Relaxed structures from a DFT study of these cases:
- a Si dangling bond (backed by three O) with P in place of the Si near the interface of SiO2 on Si(001) (model 2)
- a Si dangling bond (backed by three O) near the interface of SiO2 on Si(001) (model 2)

They can include metastable forms and reference structures, such as a clean host or a free molecule. Learned potentials proposed many of the starting structures, and made any amorphous part.

A periodic cell (H5O84PSi166, charge -2), relaxed in r2SCAN:
256
Lattice="12.1738 0 0 0 12.1738 0 0.0833 -0.0539 29.9199" pbc="T T T"
H 12.092 8.165 0.043
Si 9.053 6.938 0.214
O 7.847 7.941 0.649
Si 7.021 10.747 0.551
Si 4.095 5.242 0.674
Si 0.926 0.407 0.828
O 8.568 5.563 0.915
H 3.514 1.241 1.082
Si 10.056 3.01 1.086
O 3.85 6.794 1.055
Si 11.149 7.745 1.095
O 2.039 11.418 1.135
Si 4.902 1.757 1.216
Si 0.014 4.091 1.227
Si 10.905 11.637 1.254
Si 7.313 8.838 1.946
O 2.982 9.099 1.867
Si 6.136 0.052 2.221
Si 8.728 4.586 2.233
Si 1.133 2.33 2.302
Si 4.729 3.754 2.372
Si 3.536 7.653 2.417
Si 9.912 1.15 2.47
Si 12.051 6.064 2.466
Si 10.985 9.652 2.461
Si 2.507 10.56 2.453
Si 6.735 4.269 3.531
Si 5.585 8.002 3.502
Si 7.925 0.659 3.633
Si 9.024 9.184 3.619
Si 4.341 11.498 3.619
Si 2.957 2.996 3.688
Si 1.795 6.675 3.708
Si 10.261 5.46 3.814
Si 0.63 10.217 3.827
Si 11.636 1.811 3.873
Si 6.119 6.124 4.884
Si 3.675 1.161 4.982
Si 7.302 2.477 4.984
Si 9.645 7.348 5.046
Si 4.934 9.71 5.012
Si 8.49 10.991 5.014
Si 2.391 4.835 5.053
Si 0.044 12.104 5.132
Si 10.958 3.659 5.156
Si 1.215 8.43 5.174
Si 4.288 5.481 6.309
Si 1.888 0.562 6.423
Si 5.485 1.829 6.356
Si 9.104 3.03 6.427
Si 7.854 6.697 6.394
Si 11.501 7.881 6.449
Si 3.1 9.095 6.405
Si 6.702 10.359 6.402
Si 10.332 11.535 6.41
Si 0.609 4.266 6.486
Si 6.097 0.009 7.744
Si 4.878 3.662 7.723
Si 9.735 1.195 7.763
Si 1.246 2.395 7.774
Si 8.501 4.872 7.764
Si 12.147 6.086 7.824
Si 3.675 7.268 7.751
Si 7.28 8.528 7.762
Si 10.94 9.727 7.786
Si 2.477 10.919 7.778
Si 7.921 0.578 9.118
Si 11.578 1.777 9.122
Si 3.066 3.037 9.12
Si 6.686 4.248 9.13
Si 1.836 6.714 9.132
Si 5.465 7.917 9.131
Si 9.107 9.118 9.125
Si 0.619 10.334 9.121
Si 4.29 11.57 9.124
Si 10.318 5.458 9.156
Si 3.664 1.203 10.495
Si 7.288 2.386 10.469
Si 10.941 3.6 10.472
Si 2.446 4.871 10.465
Si 6.096 6.1 10.477
Si 9.729 7.315 10.495
Si 1.225 8.537 10.514
Si 4.874 9.755 10.489
Si 8.528 10.945 10.496
Si 12.191 12.134 10.519
Si 9.117 2.959 11.82
Si 0.601 4.248 11.797
Si 4.276 5.481 11.824
Si 6.697 10.366 11.848
Si 1.856 0.561 11.88
Si 5.481 1.792 11.872
Si 7.912 6.731 11.855
Si 11.545 7.942 11.863
Si 3.047 9.184 11.866
Si 10.361 11.504 11.877
Si 1.252 2.436 13.144
Si 8.503 4.825 13.095
Si 12.12 6.072 13.133
Si 3.693 7.335 13.148
Si 9.71 1.136 13.217
Si 4.904 3.661 13.189
Si 7.354 8.603 13.227
Si 10.982 9.72 13.329
Si 2.432 10.943 13.347
Si 6.033 12.123 13.271
Si 1.804 6.736 14.383
Si 11.597 1.798 14.459
Si 3.081 3.038 14.512
Si 6.74 4.277 14.536
Si 10.267 5.432 14.47
Si 5.521 7.956 14.52
Si 7.869 0.517 14.608
Si 9.148 9.154 14.711
Si 0.605 10.345 14.768
Si 4.264 11.497 14.757
Si 2.525 4.976 15.704
Si 7.394 2.447 15.849
Si 10.958 3.605 15.787
Si 6.353 6.207 15.827
Si 9.404 7.105 15.885
Si 12.15 0.139 16.024
Si 3.668 1.278 15.968
Si 1.167 8.35 15.975
Si 4.867 9.572 16.122
Si 8.495 10.979 16.157
O 7.867 6.657 16.463
Si 0.585 4.502 16.962
Si 4.218 6.03 17.023
Si 11.483 7.306 17.124
Si 5.563 1.992 17.193
Si 9.346 2.588 17.177
Si 10.095 0.273 17.253
Si 1.792 0.92 17.346
Si 3.222 8.219 17.28
Si 6.758 9.959 17.548
O 12.118 5.878 17.634
O 5.293 3.32 18.099
O 6.051 0.869 18.262
H 2.157 11.982 18.263
Si 1.443 3.009 18.506
O 11.321 8.145 18.51
O 9.143 3.349 18.654
Si 4.25 4.405 18.692
O 3.009 8.53 18.896
Si 6.083 11.631 19.022
O 2.867 3.621 19.051
O 9.85 10.186 19.256
Si 7.282 8.395 19.351
Si 10.44 11.682 19.425
O 6.266 7.114 19.501
O 8.836 7.844 19.451
Si 10.235 8.66 19.562
O 4.604 11.406 19.67
O 0.466 2.906 19.806
O 12.01 11.693 19.902
O 4.866 4.929 20.1
Si 8.91 3.155 20.241
O 7.195 11.731 20.229
O 7.91 1.893 20.462
Si 2.959 8.332 20.497
Si 5.385 6.353 20.646
H 7.048 9.198 20.577
O 9.6 0.118 20.701
O 2.329 0.009 20.793
O 10.309 2.852 20.987
O 8.226 4.435 20.971
O 4.085 7.266 21.003
O 1.462 7.917 20.957
O 10.988 8.654 20.986
Si 3.675 11.279 20.978
P 8.099 0.464 21.204
Si 11.898 2.731 21.215
O 3.276 9.739 21.213
Si 0.754 12.092 21.188
Si 12.211 7.9 21.724
O 0.19 1.3 21.807
O 11.733 6.359 21.797
O 6.318 5.976 21.93
O 0.124 3.837 22.308
Si 7.33 4.754 22.295
O 0.675 10.955 22.31
O 4.548 11.737 22.251
O 6.568 3.386 22.739
Si 12.011 5.278 22.951
O 0.123 8.608 23.192
O 8.24 5.19 23.571
Si 12.225 10.186 23.569
O 1.149 5.783 23.725
Si 4.588 0.012 23.794
O 4.944 1.579 23.798
O 10.711 10.727 23.778
O 10.804 5.303 24.009
Si 6.116 2.63 24.102
O 3.128 11.909 24.436
Si 9.421 4.772 24.607
O 5.699 11.396 24.645
O 9.562 3.159 24.715
O 7.338 1.841 24.826
O 8.2 10.634 24.763
O 0.956 10.477 24.887
O 3.242 5.193 24.999
O 5.595 6.36 24.954
O 6.316 8.878 24.952
Si 9.724 11.081 25.013
O 5.52 3.753 25.089
O 9.676 0.523 25.219
Si 1.66 5.394 25.193
Si 8.845 1.9 25.433
Si 6.726 10.389 25.355
Si 4.747 5.093 25.5
Si 2.378 10.966 25.506
O 0.976 3.97 25.606
Si 6.044 7.601 25.886
O 3.306 9.696 25.883
O 9.189 5.441 26.066
O 1.303 6.617 26.198
O 10.303 10.16 26.207
O 2.919 2.469 26.559
O 7.381 7.238 26.715
O 0.458 1.548 26.809
Si 1.378 2.907 26.773
O 4.857 7.908 26.939
O 2.147 11.743 26.899
O 8.786 2.222 27.01
O 6.678 10.527 26.983
O 4.722 5.161 27.114
H 3.622 2.633 27.199
Si 8.272 6.012 27.276
Si 3.731 8.999 27.295
O 12.02 8.499 27.48
Si 1.093 7.427 27.593
Si 11.117 9.866 27.564
Si 0.894 0.226 27.678
O 7.29 4.805 27.751
O 11.992 11.207 27.83
O 2.425 8.297 27.937
O 5.414 2.914 28.074
O 1.128 3.691 28.144
O 5.516 0.297 28.244
Si 5.756 4.505 28.157
O 4.417 10.065 28.311
Si 5.843 10.869 28.368
O 9.265 0.141 28.486
Si 8.88 1.715 28.531
O 9.147 6.577 28.517
O 0.911 6.271 28.725
O 9.992 9.781 28.746
Si 5.86 1.673 29.042
O 1.258 0.74 29.168
O 7.455 1.843 29.275
Si 1.3 4.78 29.31
O 9.892 2.636 29.384
O 5.48 5.128 29.609
Si 9.383 11.087 29.588
O 2.879 4.723 29.731

A periodic cell (H5O84PSi166), relaxed in r2SCAN:
256
Lattice="12.1738 0 0 0 12.1738 0 0.0833 -0.0539 29.9199" pbc="T T T"
H 12.125 8.18 0.055
Si 9.068 6.947 0.202
Si 7.027 10.745 0.539
Si 4.105 5.245 0.665
O 7.852 7.932 0.657
Si 0.931 0.406 0.818
O 8.604 5.574 0.924
H 3.527 1.229 1.116
Si 10.059 3.006 1.088
O 3.86 6.796 1.055
Si 11.163 7.753 1.087
O 2.042 11.42 1.141
Si 4.913 1.758 1.217
Si 0.022 4.094 1.219
Si 10.906 11.64 1.256
Si 7.316 8.839 1.936
O 2.984 9.098 1.884
Si 6.146 0.051 2.212
Si 8.732 4.589 2.228
Si 1.131 2.332 2.297
Si 4.735 3.756 2.368
Si 3.538 7.648 2.412
Si 9.918 1.147 2.479
Si 12.053 6.066 2.461
Si 10.992 9.652 2.463
Si 2.511 10.562 2.453
Si 6.737 4.271 3.532
Si 5.586 7.998 3.503
Si 7.928 0.66 3.635
Si 9.03 9.185 3.618
Si 4.351 11.495 3.614
Si 2.955 3.003 3.678
Si 1.794 6.674 3.702
Si 10.271 5.457 3.818
Si 0.634 10.221 3.826
Si 11.644 1.81 3.873
Si 6.127 6.124 4.895
Si 3.676 1.162 4.975
Si 7.307 2.477 4.989
Si 2.39 4.836 5.05
Si 9.637 7.348 5.043
Si 4.937 9.711 5.014
Si 8.49 10.991 5.016
Si 0.047 12.105 5.128
Si 10.97 3.654 5.156
Si 1.22 8.428 5.167
Si 5.485 1.828 6.35
Si 4.289 5.478 6.307
Si 1.893 0.562 6.417
Si 9.11 3.033 6.425
Si 7.854 6.702 6.404
Si 11.499 7.886 6.432
Si 3.101 9.092 6.402
Si 6.702 10.358 6.404
Si 10.333 11.538 6.402
Si 0.615 4.269 6.484
Si 6.095 0.01 7.738
Si 4.88 3.658 7.716
Si 3.678 7.27 7.745
Si 9.737 1.192 7.762
Si 1.249 2.398 7.771
Si 8.499 4.872 7.765
Si 12.141 6.088 7.817
Si 7.278 8.529 7.768
Si 10.936 9.727 7.78
Si 2.482 10.918 7.774
Si 7.919 0.583 9.112
Si 11.583 1.777 9.118
Si 3.066 3.037 9.117
Si 6.686 4.248 9.126
Si 1.831 6.713 9.121
Si 5.463 7.916 9.132
Si 9.107 9.12 9.125
Si 0.62 10.331 9.114
Si 4.291 11.571 9.121
Si 10.318 5.46 9.155
Si 3.667 1.203 10.494
Si 7.287 2.389 10.468
Si 10.943 3.598 10.465
Si 2.441 4.873 10.459
Si 6.098 6.098 10.477
Si 9.725 7.317 10.49
Si 1.225 8.534 10.507
Si 4.869 9.756 10.492
Si 8.526 10.946 10.492
Si 12.195 12.133 10.511
Si 9.117 2.959 11.815
Si 0.6 4.248 11.791
Si 4.272 5.484 11.819
Si 6.695 10.368 11.843
Si 1.859 0.566 11.876
Si 5.483 1.792 11.87
Si 7.91 6.731 11.852
Si 11.544 7.938 11.854
Si 3.043 9.186 11.868
Si 10.364 11.504 11.872
Si 1.247 2.439 13.143
Si 8.5 4.825 13.091
Si 12.122 6.07 13.131
Si 3.688 7.337 13.145
Si 9.713 1.135 13.213
Si 4.899 3.659 13.179
Si 7.35 8.6 13.22
Si 10.98 9.721 13.323
Si 6.034 12.126 13.265
Si 2.43 10.945 13.351
Si 1.799 6.739 14.38
Si 11.599 1.794 14.458
Si 3.078 3.04 14.505
Si 6.74 4.269 14.526
Si 10.269 5.426 14.466
Si 5.518 7.963 14.516
Si 7.871 0.515 14.598
Si 9.136 9.163 14.704
Si 0.598 10.348 14.768
Si 4.267 11.502 14.752
Si 2.533 4.983 15.698
Si 7.4 2.444 15.846
Si 10.971 3.603 15.782
Si 6.351 6.202 15.816
Si 9.4 7.111 15.871
Si 12.146 0.141 16.026
Si 3.665 1.282 15.963
Si 1.159 8.35 15.973
Si 4.862 9.575 16.123
Si 8.489 10.98 16.159
O 7.866 6.653 16.438
Si 0.599 4.497 16.965
Si 4.219 6.034 17.028
Si 11.48 7.302 17.13
Si 5.566 1.991 17.19
Si 9.352 2.594 17.179
Si 10.095 0.268 17.26
Si 1.791 0.913 17.346
Si 3.212 8.225 17.291
O 12.114 5.87 17.62
Si 6.755 9.96 17.553
O 5.308 3.338 18.067
H 2.158 11.961 18.244
O 6.04 0.866 18.253
Si 1.45 2.999 18.514
O 11.317 8.14 18.508
O 9.146 3.359 18.643
Si 4.26 4.4 18.694
O 3.01 8.53 18.898
O 2.884 3.602 19.034
Si 6.074 11.633 19.028
O 9.848 10.18 19.242
O 8.834 7.84 19.438
Si 7.28 8.388 19.357
Si 10.436 11.674 19.439
O 6.259 7.113 19.494
Si 10.232 8.657 19.566
O 4.596 11.399 19.662
O 0.472 2.908 19.804
O 12.007 11.692 19.898
O 4.874 4.925 20.094
Si 8.912 3.158 20.235
O 7.191 11.731 20.224
O 7.914 1.889 20.431
Si 2.957 8.329 20.507
Si 5.386 6.351 20.65
H 7.049 9.202 20.574
O 9.592 0.107 20.706
O 2.325 0.001 20.779
O 10.312 2.842 20.968
O 8.229 4.434 20.965
O 4.081 7.256 20.998
O 1.456 7.919 20.95
O 10.985 8.653 20.984
Si 3.673 11.277 20.98
P 8.091 0.472 21.2
Si 11.899 2.728 21.217
O 3.281 9.735 21.215
Si 0.753 12.087 21.188
Si 12.209 7.898 21.727
O 0.191 1.296 21.801
O 11.734 6.358 21.794
O 6.324 5.975 21.925
O 4.548 11.743 22.245
O 0.119 3.837 22.304
Si 7.338 4.754 22.296
O 0.675 10.95 22.307
O 6.577 3.386 22.74
Si 12.016 5.278 22.95
O 0.122 8.607 23.192
O 8.252 5.194 23.565
Si 12.227 10.185 23.571
O 1.159 5.778 23.718
Si 4.59 0.014 23.791
O 4.948 1.581 23.793
O 10.715 10.731 23.782
O 10.815 5.303 24.014
Si 6.12 2.629 24.101
O 3.131 11.908 24.432
Si 9.429 4.775 24.605
O 5.701 11.397 24.641
O 9.565 3.162 24.719
O 7.341 1.839 24.828
O 8.205 10.639 24.768
O 0.959 10.474 24.889
O 3.247 5.196 25.007
O 5.607 6.358 24.954
O 6.321 8.88 24.954
Si 9.728 11.086 25.016
O 5.524 3.751 25.091
O 9.681 0.527 25.229
Si 1.664 5.392 25.189
Si 8.847 1.903 25.433
Si 6.728 10.392 25.35
Si 4.755 5.094 25.498
Si 2.383 10.964 25.502
O 0.981 3.969 25.607
Si 6.049 7.602 25.885
O 3.314 9.697 25.884
O 9.195 5.446 26.064
O 1.299 6.612 26.197
O 10.307 10.167 26.215
O 2.919 2.446 26.56
O 7.383 7.243 26.723
O 0.456 1.547 26.813
Si 1.383 2.901 26.766
O 4.862 7.904 26.939
O 2.15 11.739 26.899
O 8.782 2.226 27.014
O 6.678 10.534 26.984
O 4.732 5.16 27.116
H 3.629 2.648 27.179
Si 8.28 6.017 27.27
Si 3.733 8.992 27.291
O 12.022 8.496 27.489
Si 1.097 7.425 27.586
Si 11.126 9.866 27.564
Si 0.898 0.223 27.673
O 7.307 4.808 27.763
O 11.998 11.205 27.849
O 2.428 8.291 27.937
O 5.429 2.915 28.079
O 1.142 3.684 28.145
Si 5.771 4.507 28.152
O 5.505 0.292 28.263
O 4.418 10.054 28.32
Si 5.835 10.865 28.357
O 9.282 0.146 28.491
Si 8.879 1.716 28.528
O 9.158 6.583 28.514
O 0.917 6.272 28.729
O 10.002 9.778 28.755
Si 5.865 1.672 29.038
O 1.264 0.741 29.168
O 7.459 1.82 29.289
Si 1.309 4.782 29.296
O 9.88 2.641 29.397
O 5.491 5.124 29.611
Si 9.392 11.086 29.578
O 2.881 4.717 29.748

A periodic cell (H5O84PSi166), relaxed in HSE06:
256
Lattice="12.1738 0 0 0 12.1738 0 0.0833 -0.0539 29.9199" pbc="T T T"
H 12.109 8.161 0.076
Si 9.049 6.937 0.226
Si 7.031 10.739 0.556
Si 4.105 5.249 0.684
O 7.837 7.918 0.69
Si 0.929 0.4 0.842
O 8.6 5.564 0.952
Si 10.052 3.003 1.112
O 3.891 6.797 1.089
Si 11.147 7.744 1.11
H 3.528 1.222 1.17
Si 4.915 1.75 1.245
Si 0.01 4.093 1.24
O 2.044 11.425 1.172
Si 10.909 11.633 1.286
O 2.986 9.097 1.907
Si 7.312 8.838 1.959
Si 6.154 0.044 2.229
Si 1.128 2.333 2.309
Si 8.734 4.586 2.256
Si 4.741 3.754 2.381
Si 3.544 7.65 2.435
Si 9.922 1.143 2.5
Si 12.045 6.064 2.482
Si 10.991 9.643 2.485
Si 2.514 10.559 2.474
Si 5.588 8.004 3.526
Si 6.737 4.269 3.551
Si 9.028 9.185 3.635
Si 4.357 11.492 3.627
Si 7.931 0.657 3.651
Si 2.957 3.002 3.685
Si 1.792 6.674 3.713
Si 10.27 5.456 3.84
Si 0.635 10.215 3.842
Si 11.647 1.811 3.887
Si 6.13 6.125 4.906
Si 3.679 1.162 4.98
Si 7.308 2.474 5.001
Si 4.94 9.715 5.032
Si 8.492 10.991 5.029
Si 2.391 4.834 5.055
Si 9.636 7.349 5.056
Si 0.048 12.103 5.136
Si 10.972 3.652 5.169
Si 1.222 8.424 5.179
Si 4.29 5.477 6.311
Si 1.896 0.561 6.419
Si 5.486 1.827 6.355
Si 9.111 3.031 6.433
Si 7.855 6.701 6.413
Si 11.499 7.884 6.439
Si 3.103 9.091 6.41
Si 6.705 10.359 6.415
Si 10.336 11.537 6.409
Si 0.619 4.269 6.491
Si 6.096 0.012 7.742
Si 4.882 3.658 7.717
Si 3.68 7.268 7.747
Si 9.74 1.191 7.764
Si 1.253 2.396 7.771
Si 8.501 4.871 7.768
Si 12.143 6.087 7.82
Si 7.279 8.529 7.773
Si 10.938 9.726 7.784
Si 2.483 10.919 7.775
Si 7.922 0.583 9.11
Si 11.587 1.776 9.114
Si 3.069 3.037 9.114
Si 6.688 4.248 9.124
Si 1.833 6.713 9.12
Si 5.464 7.915 9.131
Si 9.109 9.119 9.124
Si 0.622 10.331 9.112
Si 4.292 11.572 9.119
Si 10.319 5.459 9.154
Si 3.67 1.203 10.488
Si 7.289 2.388 10.461
Si 10.946 3.596 10.457
Si 2.443 4.874 10.452
Si 6.101 6.098 10.471
Si 9.727 7.317 10.486
Si 1.227 8.535 10.501
Si 4.87 9.757 10.485
Si 8.529 10.946 10.486
Si 12.198 12.133 10.505
Si 9.12 2.956 11.802
Si 0.602 4.249 11.778
Si 4.275 5.484 11.809
Si 7.911 6.731 11.843
Si 11.546 7.94 11.845
Si 6.695 10.37 11.831
Si 1.861 0.565 11.866
Si 5.486 1.791 11.861
Si 3.045 9.188 11.858
Si 10.367 11.503 11.861
Si 1.249 2.44 13.126
Si 8.503 4.821 13.073
Si 12.123 6.069 13.115
Si 3.692 7.339 13.13
Si 9.715 1.134 13.199
Si 4.904 3.659 13.163
Si 7.352 8.605 13.203
Si 10.985 9.724 13.312
Si 2.433 10.945 13.338
Si 6.034 12.125 13.253
Si 11.601 1.794 14.437
Si 10.272 5.42 14.443
Si 1.802 6.742 14.358
Si 3.08 3.041 14.481
Si 6.746 4.265 14.507
Si 5.521 7.968 14.497
Si 7.875 0.512 14.58
Si 9.136 9.167 14.682
Si 4.267 11.5 14.738
Si 0.604 10.35 14.754
Si 2.539 4.987 15.667
Si 7.403 2.438 15.826
Si 10.973 3.599 15.761
Si 6.361 6.205 15.784
Si 9.402 7.111 15.835
Si 3.663 1.286 15.939
Si 12.153 0.147 16.004
Si 1.162 8.348 15.951
Si 4.865 9.574 16.107
Si 8.491 10.981 16.139
O 7.873 6.655 16.403
Si 0.604 4.502 16.932
Si 4.229 6.039 16.986
Si 11.479 7.3 17.095
Si 10.102 0.268 17.229
Si 5.563 1.994 17.164
Si 9.353 2.589 17.156
Si 1.791 0.933 17.325
Si 3.215 8.218 17.265
Si 6.754 9.973 17.536
O 12.109 5.868 17.574
O 5.315 3.352 18.019
O 6.01 0.871 18.237
H 2.158 11.99 18.23
Si 1.462 3.025 18.49
O 11.312 8.122 18.477
O 9.14 3.345 18.621
Si 4.276 4.415 18.654
O 3.005 8.491 18.875
O 2.901 3.622 18.991
Si 6.072 11.643 19.014
O 9.892 10.182 19.204
Si 7.287 8.411 19.347
O 8.837 7.864 19.425
Si 10.455 11.68 19.408
O 6.268 7.139 19.493
Si 10.247 8.657 19.541
O 4.609 11.397 19.67
O 0.503 2.959 19.792
O 12.02 11.723 19.877
O 4.892 4.938 20.051
Si 8.926 3.154 20.217
O 7.201 11.746 20.191
O 7.934 1.889 20.434
Si 2.958 8.308 20.484
Si 5.399 6.353 20.631
H 7.06 9.234 20.556
O 9.596 0.101 20.665
O 2.333 -0.012 20.772
O 10.337 2.844 20.924
O 1.464 7.898 20.942
O 8.248 4.423 20.961
O 4.088 7.247 20.983
O 11.003 8.647 20.954
Si 3.675 11.261 20.975
P 8.107 0.464 21.174
Si 11.92 2.757 21.192
O 3.277 9.719 21.178
Si 0.761 12.107 21.171
Si 12.218 7.903 21.717
O 0.225 1.33 21.77
O 11.728 6.373 21.817
O 6.335 5.961 21.901
O 0.105 3.856 22.298
Si 7.349 4.745 22.284
O 0.647 10.987 22.3
O 4.533 11.702 22.257
O 6.584 3.383 22.73
Si 12.003 5.286 22.964
O 0.131 8.634 23.168
O 8.252 5.182 23.56
Si 12.227 10.205 23.563
O 1.142 5.773 23.742
Si 4.601 -0.002 23.792
O 4.97 1.56 23.765
O 10.714 10.73 23.802
O 10.802 5.303 24.025
Si 6.117 2.629 24.087
O 3.152 11.915 24.459
Si 9.417 4.779 24.617
O 5.716 11.385 24.638
O 7.336 1.864 24.84
O 9.559 3.171 24.753
O 8.209 10.62 24.795
O 0.972 10.489 24.869
O 3.228 5.212 25.03
O 5.595 6.353 24.96
O 6.321 8.871 24.976
Si 9.726 11.087 25.032
O 5.484 3.746 25.056
O 9.661 0.528 25.227
Si 1.646 5.396 25.213
Si 8.838 1.906 25.449
Si 6.729 10.381 25.366
Si 4.74 5.089 25.495
Si 2.381 10.975 25.51
O 0.971 3.976 25.642
Si 6.032 7.592 25.897
O 3.297 9.705 25.91
O 9.17 5.459 26.069
O 1.274 6.616 26.215
O 10.313 10.184 26.236
O 2.902 2.44 26.575
O 7.353 7.229 26.75
Si 1.374 2.905 26.795
O 0.442 1.558 26.855
O 4.835 7.895 26.936
O 2.128 11.751 26.9
O 8.777 2.205 27.034
O 6.663 10.536 26.996
O 4.737 5.137 27.11
H 3.616 2.631 27.188
Si 8.26 6.01 27.288
Si 3.72 8.988 27.304
O 12.015 8.503 27.512
Si 1.082 7.427 27.603
Si 11.123 9.874 27.586
Si 0.891 0.227 27.697
O 7.297 4.793 27.776
O 2.417 8.287 27.949
O 11.996 11.207 27.876
O 5.414 2.901 28.1
O 1.158 3.689 28.174
Si 5.762 4.491 28.159
O 5.485 0.276 28.294
O 4.421 10.031 28.338
Si 5.828 10.854 28.374
O 9.287 0.15 28.533
O 9.13 6.574 28.539
Si 8.869 1.712 28.552
O 0.902 6.275 28.744
O 10.001 9.785 28.774
Si 5.85 1.658 29.058
O 1.264 0.728 29.192
O 7.443 1.802 29.297
Si 1.298 4.791 29.322
O 9.852 2.648 29.426
O 5.47 5.114 29.61
Si 9.395 11.086 29.606
O 2.858 4.743 29.8
